GeHfN8Si2Sn2 (Pm)
functional: HSE03
remark: doubtful: it includes the strain energy of another functional's geometry
formation energy referenced to the Pm phases of GeSn3Si2N8 and GeHf3Si2N8: -7.542 meV per atom